Calculated properties

formula & space group & case & method & remark & IP [eV] \\
\hline
AlB$_3$N$_2$P$_2$ & Cm & nanosheet, 2-layer & r2SCAN+D3(BJ) & doubtful & 5.49 \\